Calculated properties

Nb2GaC MAX phase (space group P6_3/mmc, #194), -1% [0001] uniaxial strain | HSE06 | density of states within about 0.2 eV of the Fermi level 0.348 states/eV per atom | energy relative to the unstrained cell 1.090 meV/atom | uniaxial stress, positive in tension -1.874 GPa
orthorhombic Hf3Pt (space group Cmcm, #63) | r2SCAN | density of states within about 0.2 eV of the Fermi level 1.031 states/eV per atom | shear modulus (Hill average) 32.27 GPa | Young's modulus (Hill average) 89.47 GPa | Poisson's ratio (Hill average) 0.386 | longitudinal speed of sound in a polycrystal 3.442 km/s | transverse speed of sound in a polycrystal 1.482 km/s
tetragonal Ba2AgIn4Al3 (space group P-4m2, #115) | BEEF-vdW (remark: doubtful) | density of states within about 0.2 eV of the Fermi level 0.368 states/eV per atom
FePt3 (space group I4/mmm), -0.75% biaxial strain in the (001) plane | PBEsol | density of states within about 0.2 eV of the Fermi level 1.113 states/eV per atom | mean Fermi velocity 2.816 10⁵ m/s | spin polarisation near the Fermi level -10.13 % | largest spin moment on one atom 3.062 μB | orbital moment of the most magnetic element 0.096 μB | energy relative to the unstrained cell 1.560 meV/atom [measured: unstrained FePt3 (Pm-3m): ordered moment = 3.3 μB (for Fe)]
cubic LuN2 (space group Fm-3m, #225) | HSE06 | density of states within about 0.2 eV of the Fermi level 0.880 states/eV per atom | mean Fermi velocity 4.924 10⁵ m/s
MoP2 (space group C2/m), +2.4% uniaxial strain along [001], other dimensions held | rev-vdW-DF2 | density of states within about 0.2 eV of the Fermi level 0.242 states/eV per atom
orthorhombic ScTe2 (space group Immm, #71), +1.5% [010] uniaxial strain | MS-B86bl | density of states within about 0.2 eV of the Fermi level 0.323 states/eV per atom
Ti4IrZn3 (space group Pmmm) | OFR2 | density of states within about 0.2 eV of the Fermi level 0.860 states/eV per atom